a regular As-As bond near the Al$_{2}$O$_{3}$/As-terminated GaAs(001) interface (1.5 Å into the GaAs from interface 2, the lower As-terminated (001) face of GaAs against Al2O3, total charge 0, reaction: among the atoms of As-As + H2, a step that breaks As-As, As-H, As-H, O-Al and Al-H and forms As-H, As-H and As-H) was studied in DFT-r2SCAN (remark: one path at one site in one model; a more direct path may be much lower; more than one step, with one saddle converged; r2SCAN's zero-point terms may not suit the hybrids; not checked against measurements), where its energy of the transition state with respect to the neutral site plus free H$_{2}$ equals 1.03 eV.

missing O atom near the interface of amorphous ZrO$_{2}$ with amorphous Al$_{2}$O$_{3}$ (0.6 Å into the amorphous ZrO2 from interface 1, total charge 0, reaction: the O vacancy + H2 → 2 H on its cations) was studied in RPBE (remark: one path at one site in one model; the H2 is bound to the site; an end point may not be fully relaxed; more than one step, with one saddle converged; not checked against measurements), where its energy of the transition state with respect to the neutral site plus free H$_{2}$ equals 0.88 eV.

Within RPBE, a regular Si-O bond near the interface of HfO2/SiO2 on Si0.75Ge0.25(001) strained to Si (1.7 Å into the amorphous SiO2 from interface 1, the upper (001) face of Si0.75Ge0.25 against SiO2, total charge 0, reaction: among the atoms of Si-O + H2, a step that breaks Hf-H and H-H and forms O-H and Si-H) (remark: one path at one site in one model; a more direct path may be much lower; not checked against measurements) is found to have an energy of the transition state with respect to the neutral site plus free H$_{2}$ of 2.89 eV.

Within r2SCAN+rVV10, an O vacancy near the interface of an amorphous HfO$_{2}$ layer on a WSe$_{2}$ monolayer (6.3 Å into the amorphous HfO2 from interface 1, total charge 0, reaction: among the atoms of the O vacancy + H2, a step that breaks Hf-O, Hf-O, Hf-O and Hf-H and forms Hf-H and Hf-O) (remark: one path at one site in one model; a more direct path may be much lower; the H2 is bound to the site; a doubtful saddle; no saddle lies above both ends; more than one step, with one saddle converged; not checked against measurements) is found to have an energy of the transition state with respect to the neutral site plus free H$_{2}$ of 0.23 eV.